Calculated properties

| Formula | Symmetry | System | Theory | Remark | Result |
|---|---|---|---|---|---|
| La3Cu3Bi4 | I-43d, cubic | Bi_i | r²SCAN+rVV10 with HSE06 band edges | - | (+/0) donor level above the valence band 0.53 eV; donor ionization energy (+/0) 0.01 eV |
| ordered ZnTe0.2Se0.8 | I-4m2, tetragonal | F_Se, 4f site at (0, 0.5, 0.05), at the chemical potential limit giving the lowest defect formation energy | r²SCAN with HSE06 band edges | - | formation energy with the Fermi level at midgap 1.20 eV |
| ThP2 | Pnma | (101) surface, ending in ThP over P | r2SCAN meta-GGA | - | tensile surface stress τ averaged over in-plane directions -0.8 N/m |
| scheelite-type lanthanum arsenate | - | H_i, at the allowed chemical potentials that minimize its formation energy | r²SCAN with HSE06 band edges | - | formation energy with the Fermi level at midgap 1.10 eV |
| ordered BeTe0.5Se0.5 | I-42d, tetragonal | Ni_Be, at the allowed chemical potentials that minimize its formation energy | r²SCAN with HSE06 band edges | - | formation energy with the Fermi level at midgap 0.88 eV |
| Ca3Ge0.619Sn0.381O | Pm-3m, cubic | random substitutional alloy | r2SCAN meta-GGA | - | average Ca–Ge nearest-neighbor distance 3.34 Å; average Ca–Sn nearest-neighbor distance 3.38 Å |
| TiSn3O8 | Immm | dysprosium atom occupying a tin lattice site, 2b lattice site, (x, y, z) = (0, 0.5, 0.5), growth limit where this defect forms most easily | r²SCAN with HSE06 band edges | further charges may be stable | energy of formation for net charge +1 with the electron chemical potential at the VBM 2.77 eV; energy of formation for net charge 0 with the electron chemical potential at the VBM 2.54 eV; energy of formation for net charge -1 with the electron chemical potential at the VBM 3.09 eV |
| Ni3Pt5 | P4/mmm | (104) surface, ending in Ni3Pt5 over Ni3Pt5 | r2SCAN meta-GGA | - | workfunction 5.16 eV |
| silver cobalt oxide | P63/mmc, hexagonal | H_i, at the allowed chemical potentials that minimize its formation energy | r²SCAN with HSE06 band edges | further charges may be stable | formation energy with the Fermi level at midgap 1.75 eV |
| BiSiTe3 | P-31m, trigonal | N_Te | r²SCAN+rVV10 with HSE06 band edges | - | acceptor ionization energy (0/-) 0.02 eV; (0/-) acceptor level below the conduction band 1.16 eV |
| fluorite-type cobalt disilicide | - | dilute solid solution of gallium | r2SCAN meta-GGA | it replaces Si; with a chemical potential of -0.25 eV for the replaced atom | solution energy relative to the elemental solute 0.51 eV |
| Ca3AsCl3 | Pm-3m, cubic | Se_As, at the allowed chemical potentials that minimize its formation energy | r²SCAN+rVV10 with HSE06 band edges | - | formation energy with the Fermi level at midgap -0.42 eV |
| AlTiN2 | P4/mmm, tetragonal | (100) slab, terminated by half a plane of TiN, with AlN beneath | r2SCAN meta-GGA | - | workfunction 2.38 eV |
| CdTe | F-43m | Pt migration by the interstitial mechanism, zinc-blende, charge 0 | HSE06 hybrid DFT | - | migration barrier in all three dimensions 0.53 eV |
| CsCl-type YbRh | - | - | r2SCAN meta-GGA | - | volume 19.0 Å^3/atom |
| Pb2PdBr6 | P21/c | (001) surface, ending in Br over Br and Pb | r²SCAN+rVV10 | - | γ_surf 0.27 J m⁻² |
| wurtzite BeO | P63mc | vacancy of Be next to a vacancy of Be | HSE06 hybrid DFT | v_Be–v_Be(+1) can rearrange into a lower defect; the host may rearrange around v_Be–v_Be(+1); v_Be–v_Be can rearrange into a lower defect | (+/0) donor level above the valence band 1.17 eV; donor ionization energy (+/0) 8.40 eV |
| Mg2Ge2As3P | C2, monoclinic | (30-1) slab, Mg2Ge2As3P-terminated, with Mg2Ge2As3P beneath | r2SCAN meta-GGA | - | Δz of surface Mg (positive away from the slab center) -0.34 Å; Δz of surface P (positive away from the slab center) 0.21 Å |
| Sr3B2S6 | C2/c, monoclinic | Sr_i, at the allowed chemical potentials that minimize its formation energy | r²SCAN with HSE06 band edges | further charges may be stable | energy of formation for net charge +2 with the electron chemical potential at the VBM 0.36 eV; energy of formation for net charge +1 with the electron chemical potential at the VBM 2.40 eV; energy of formation for net charge 0 with the electron chemical potential at the VBM 5.08 eV |
| YNb3S6 | P63/mcm, hexagonal | (10-11) slab, Nb-terminated, with S, S, Nb, S and Y beneath, from the bulk band edges | r2SCAN meta-GGA | - | IP 3.85 eV |
| Ca3Si2O7 | P21/c | neutral O vacancy, site 4e at 0.21 0.65 0.2, O-rich | r2SCAN meta-GGA | - | formation energy before relaxation 6.68 eV; Δμ_tot 0.0 μ_B |
| bixbyite scandia | - | N_O | PBE0 | - | (4+/2+) transition level above the valence band 1.68 eV; (2+/0) transition level above the valence band 2.25 eV; acceptor ionization energy (0/-) 2.58 eV |
| pyrochlore-type scandium disilicate | - | P_Si, at the allowed chemical potentials that minimize its formation energy | r²SCAN with HSE06 band edges | further charges may be stable | energy of formation for net charge +1 with the electron chemical potential at the VBM -1.96 eV |
| Ir3Si5 | P21/c, monoclinic | P_Si, 4e site at (0.45, 0.22, 0.31), most favorable growth conditions for the defect | r²SCAN with HSE06 band edges | - | formation energy with the Fermi level at midgap 0.92 eV |